Calculated properties

Calculations on one impact of a neutral 50 eV Ne atom on clean Si(100) surface with the p(2×2) buckled-dimer reconstruction (incident along the normal, on a line that passes 1.79 Å from Si at the top and 0.84 Å from Si 1.4 Å below the top, slab at 0 K, at the moment of the greatest force on the projectile) with DFT (r2SCAN) (remark: not checked against measurements; one trajectory, not a mean) yield an E_pot − E_pot(slab at rest, projectile at ∞) of 14.59 eV.
With RPBE on r2SCAN geometries, we obtain for one impact of a neutral 50 eV Xe atom on adsorbate-free monoclinic HfO2(-111) (incident along the normal, aimed at a point 0.1 Å from the highest Hf atom, on a line that passes 1.69 Å from O at the top and 0.10 Å from Hf 0.9 Å below the top, slab at 0 K, at the moment of the greatest force on the projectile) (remark: not checked against measurements; one trajectory, not a mean) an E_pot − E_pot(slab at rest, projectile at ∞) of 32.19 eV.